Computed values

mBEEF gives neutral V_Tc in CaTcF6 in Fm-3m (32-atom cell, chemical potentials of the pure elements) (remark: doubtful: it includes the strain energy of another functional's geometry) a formation enthalpy of 12.73 eV. DFT-PBEsol predicts that a neutral O interstitial in Heusler ZrAu2In in Fm-3m (32-atom cell, from the pure elements) has a formation enthalpy of -1.01 eV.